Computed values

At the transition-state theory on HSE06-D3(BJ)//r2SCAN+rVV10 level, the reaction [C2H3O2]* + HfCp2Me2 → Me* + [C2H3O2]Hf(C5H5)2Me (HfCp2Me2 = bis(cyclopentadienyl)dimethylhafnium) at a full inhibitor layer of acetic acid (bound by AcOH + OH* → C2H3O2* + H2O; 3.4 per nm²), less one molecule per cell, on amorphous SiO2 with 4.1 OH/nm² (10 Pa gas pressure, 1.45 nm² cell) (remark: not checked against measurements; from a constrained structure, not a true saddle; one patch of a glass that a learned potential made; the slab has a lower form; the true top may be higher; with estimated vibrations) shows a common logarithm of the net per-site reaction rate in s⁻¹ at 150 °C, competition from other reactions ignored of -14.2, a common logarithm of the net per-site reaction rate in s⁻¹ at 250 °C, competition from other reactions ignored of -11.8 and a common logarithm of the net per-site reaction rate in s⁻¹ at 350 °C, competition from other reactions ignored of -10.2. At the HSE06 on r2SCAN geometries level, an O atom (bonded to 3 In and 1 Zn; 3.40 Å from the defect) at an O vacancy (charge +2; the missing O was bonded to 3 In; nearest metals In at 2.1 Å, In at 2.3 Å, In at 2.5 Å, In at 2.9 Å and In at 3.4 Å) in amorphous In-Ga-Zn-O (In:Ga:Zn = 10:1:1) (remark: such values missed their lab check; a learned potential made the glass) shows an electric quadrupole coupling constant C_Q of the O-17 nucleus of -2.97 MHz. At the r2SCAN+rVV10 level, acetic acid adsorbed on Si(111), with one H on each top Si atom (associative (non-dissociative) adsorption at 0.87 nm⁻²) (remark: at best metastable, as a reacted form is lower in r2SCAN+rVV10) shows a surface deformation energy of 0.01 eV, an adsorbate distortion energy of 0.00 eV, an interaction energy of the strained adsorbate and surface in the distortion/interaction analysis of -0.24 eV and a non-local van der Waals contribution to the adsorption energy of -0.15 eV. According to r2SCAN-D4/SMD//B3LYP-D4, the splitting of the SiH2-Si bond by HF at a (100)-type edge atom of a water-solvated ten-atom silicon cage with dangling bonds saturated by hydrogen (3 additional explicit water molecules, 1 M etchant, direct pathway without adduct formation) (remark: this method missed its lab check; the change with temperature is unreliable) has a common logarithm of the transition-state theory (TST) rate per bond per second in 1 molar etchant at 80 °C of -4.3. At the DFT (r2SCAN) level, a Si dangling bond (backed by three Si, a centre of the Pb family) near the interface of Si(001) covered by nitrided SiO2 (1.0 Å into the Si from interface 1, total charge 0, reaction: Si• + H2 → Si-H + H) (remark: one path at one site in one model; the released atom ends up bonded, not free; only H's modes are counted; the same calculation in HSE06 missed its lab check) shows a zero-point energy correction to the forward activation energy, with hydrogen of -0.125 eV, a ΔZPE of the forward barrier for D of -0.088 eV, a zero-point correction to the reverse barrier with hydrogen of -0.143 eV, a zero-point vibrational energy correction to the reverse activation barrier, deuterium isotope of -0.101 eV, a ΔZPE of reaction for H of 0.018 eV and a ZPE correction to ΔE_rxn with D in place of H of 0.013 eV. According to hybrid DFT (HSE06), the Zn(Ga)–Zn(Ga) pair in monoclinic indium gallium zinc oxide (InGaZnO4) (P2/m, monoclinic) (ordered cation sublattice, most stable configuration taken separately for each charge state) (remark: not checked against measurements) has a defect relaxation volume in charge state +1 at EF = E_VBM of 11.0 Å3 and a relaxation volume (charge state +1, electron reservoir at the CBM) of 14.7 Å3. According to DFT-PBEsol, rutile TiO2 ((111) film strained 50% of the way to the lattice of SnO2, space group Cc, the ideal rutile cell's axes a ≤ b) (remark: not checked against measurements; undoped rutile TiO2 comes out much too soft) has an average a-axis polar displacement of titanium atoms of 0.051 Å, a mean Ti polar displacement ⟨ub⟩ of 0.051 Å and a mean polar off-centring of titanium along the c axis of 0.072 Å. At the r2SCAN+rVV10 level, one In atom on free-standing pristine monolayer GaSe (remark: this method missed its lab check) shows a binding strength at the deepest site, measured from the isolated atom (positive if bound) of 0.80 eV, a penetration transition-state energy vs. free atom of 1.18 eV, a most favourable site energy per In atom relative to bulk In of 1.84 eV and a saddle-point energy for In permeation through the sheet, relative to bulk In of 3.83 eV. According to DD-r2SCAN, Mo(Hf) in monoclinic hafnium dioxide (spin state with total moment 1 μB for defect charge +1 and 2 μB for defect charge 0) (remark: such values missed their lab check) has an emission FWHM at 0 K for electron capture in charge state +1 of 0.58 eV. According to rev-vdW-DF2, the reaction MoCp(CO)2(NO)* → MoCp(CO)(NO)* + CO* on Mo(110) precovered with 11.4 O per nm² (periodic surface cell of 1.75 square nanometres) (remark: the layer has a lower arrangement that the search missed; the barrier may be too high, as the path starts above the reactants' lowest state; the layer rearranges into a higher form than its reference, and a lower one may exist) has a Mo–C distance in the transition state, breaking bond of 2.67 Å, a ν‡ (magnitude of the imaginary frequency, fixed slab) of 248 cm^-1, a net Bader charge of the adsorbate at the transition state of -1.59 e and a ZPE difference between transition state and initial state of -0.01 eV. At the rev-vdW-DF2 on r2SCAN+rVV10 geometries level, a lone tungsten (W) atom on free-standing pristine monolayer 1H-WSe2, lattice stretched 2% in both in-plane directions (remark: not checked against measurements; the top is a crossing of two electronic states; assumes that the spin changes freely; a lower state that displaces an atom of the sheet isn't counted) shows an activation energy for penetration of the sheet from its lowest-energy site of 3.00 eV. At the optB88-vdW//rev-vdW-DF2 level, SiCl adsorbed on Ni-terminated δ-Ni2Si(100) (axes b < a < c) (remark: the same calculation in rev-vdW-DF2 missed its lab check) shows a ΔEf (vs. SiH4(g), HCl(g), H2(g)) of -1.66 eV. According to DFT-PBEsol, polar o-ZrO2 with 12.5% of the cations replaced by Ce (Zr28Ce4O64 SQS (one configuration), (001) film, in-plane strain +2% biaxial, single domain, long axis labelled 1, polarization axis labelled 3 with its sense taken from the fluorite parent) (remark: not checked against measurements) has an elastic modulus C44 of 71 GPa, an elastic modulus C55 of 56 GPa and an elastic modulus C66 of 84 GPa. According to PBE0-D3(BJ)//ωB97X-D3(BJ), the gas-phase ion-pair formation e⁻ + GaCl2(NEt2) → GaCl(NEt2)⁺ + Cl⁻ + e⁻ (remark: not checked against measurements) has a thermochemical reaction threshold ΔE(0 K) of 7.46 eV. According to B2GP-PLYP-D3(BJ)//ωB97X-D3(BJ), the gas-phase dissociative electron attachment e⁻ + SiMe3(NiPr2) → SiMe3⁻ + NiPr2 (remark: not checked against measurements) has a thermochemical reaction threshold ΔE(0 K) of 3.15 eV. At the r2SCAN+rVV10 on rescaled rev-vdW-DF2 geometries level, I in place of one Rh atom in the top plane of the Rh(111) surface (I relaxes off the site) (remark: the same calculation in rev-vdW-DF2 missed its lab check on pure metals; the slab may have a lower magnetic state) shows a formation energy of substitutional I on the Rh site relative to HI(g) − 1/2 H2(g) and Rh(s) of -1.13 eV and an E_seg (vs. equivalent site 4.3 Å deep, negative when this site is preferred) of -3.61 eV. At the r2SCAN with HSE06 band edges level, Ti on Si's site in β-Si3N4 (P63/m) (in the growth that favours it most, with chemical potentials relative to the elements of -2.87 eV for Ti and -1.6 eV for Si) (remark: an unsure finite-size correction; not checked against measurements) shows a formation energy (charge -3, Fermi level at VBM) of 16.74 eV and a formation energy (charge -4, Fermi level at VBM) of 22.64 eV. According to DFT-PBEsol, interstitial H at the Σ7 (321)[-111] symmetric tilt grain boundary in CsCl-type NiAl (0.92 nm² per solute atom) (remark: not checked against measurements) has a segregation energy of the most favorable segregation site, with respect to an interstitial site in bulk NiAl (negative for binding) of -0.51 eV. At the DFT (r2SCAN) level, C trapped at a vacancy in Cu (Fm-3m) (C next to 5 Cu) shows a partial charge on carbon from Bader analysis of -0.80 e and a C Bader volume of 10.1 Å3. At the HSE06-D3//r2SCAN+rVV10 level, the HCl/GaN(10-10) adsorption system with a bare substrate (coverage 1.01 per nm², reacted: split into Cl (on Ga) and H (on N), 1 Cl-H bond opened) (remark: not checked against measurements) shows an adsorption energy of the reacted state relative to the gas-phase molecule (negative if exothermic) of -3.24 eV. At the r2SCAN+rVV10//rev-vdW-DF2 level, the reaction Rh(acac)3(g) + Al(CH3CH(CH2)CH3)3(g) → RhAl(s) + 3 CH2CCH2(g) + 6 C2H4(g) + 6 CO(g) + 6 H2(g) (acac: acetylacetonate) (remark: this method missed its lab check, putting depositions too far uphill) shows a ΔE_rxn (electronic) of 20.01 eV, a thermodynamic driving force as ΔG of reaction at 200 °C, each gas at 1 bar of 3.89 eV, a thermodynamic driving force as ΔG of reaction at 300 °C, each gas at 1 bar of 1.04 eV and a thermodynamic driving force as ΔG of reaction at 400 °C, each gas at 1 bar of -1.79 eV. At the a collision-limit estimate on r2SCAN-D4//PBE0-D3(BJ) level, the gas-phase reaction AsCl3 → AsCl2 + Cl (remark: not checked against measurements) shows a log10 of the upper limit to the high-pressure-limit rate constant (s⁻¹) at 200 °C of -17.0, a log10 of the upper limit to the high-pressure-limit rate constant (s⁻¹) at 300 °C of -11.1 and a log10 of the upper limit to the high-pressure-limit rate constant (s⁻¹) at 400 °C of -6.9. According to ωB97M-V/SMD//B3LYP-D4, the second transition state in the aqueous cleavage of the Ge-Ge bond of Ge(GeH3)(OH)2-GeH3 (a cluster model of germanium) by water (helped by H3PO4) (3 further explicit waters, etchant at 1 mol/L, direct path with no adduct; at this point: 2 H transfers) has an IAO-derived charge of the germanium center of 1.36 e and a leaving Ge atom charge (IAO) of -0.18 e. At the ωB97M-V//r2SCAN+rVV10 level, the reaction Ga* + 3 F* + 2 Hhfac(g) → GaF(hfac)2(g) + 2 HF(g) at the added Ga atom (originally bonded to 6 F) on GaF3(01-12) with one added GaF3 unit (2.01 nm² cell) (remark: r2SCAN+rVV10 missed its lab check on which materials etch) shows an overall ΔE per removed atom of 1.73 eV.